Formula & Space group & Case & expt. & Method & Remark & Electron affinity [eV] \\
\hline
LiNbO3-type lithium metatantalate (112̄0) surface & - & 5.1-Å-thick slab & - & r²SCAN & - & 2.15 \\
Si3CGe2 & I-4m2 & (100) surface, 7.3 Å film, hydrogen-capped & - & GGA-PBE & - & 3.55 \\
ordered Mg₀.₅Zn₀.₅O & - & thin film exposing the (010) face, approximately 11 Å in thickness, {10-10}-oriented in the parent hexagonal frame, cadmium in place of the outermost magnesium & - & GGA-PBEsol & - & 4.50 \\
NaSbTe₂ (112̄0) surface & R3̄m, rhombohedral & 4.4-Å-thick slab & - & GGA-PBEsol & - & 3.12 \\
SnGeSeTe & R3m & (11-20) surface, 8.4 Å film & - & HSE06@PBE & - & 3.82 \\
rock-salt PbS & Fm-3m & (001) surface, 5.9 Å film & PbS (Fm-3m): electron affinity = 4.6 eV (300 K) & DFT-LDA & - & 3.10 \\
tetragonal hafnium(IV) oxide (100) surface & - & 5.4-Å-thick slab & HfO2 (phase not stated): electron affinity = 2.7 eV & RPBE & - & 2.07 \\
Al2SeS & P63mc & sheet, 3 layers & - & DFT-LDA & doubtful & 4.22 \\